First-principles data

1. AgSbTe in C2/m, neutral Te vacancy, Te-rich: r²SCAN+rVV10 formation energy 0.98 eV
2. scheelite CaWO4: an optimally tuned hybrid with spin-orbit coupling calculated band gap 6.57 eV
3. orthorhombic NaScTiO4 in Pmc2_1: HSE06 hybrid DFT calculated least direct gap 4.28 eV
4. orthorhombic Fe3Ga2Ge4 in Cmcm: r2SCAN meta-GGA formation energy 0.09 eV per atom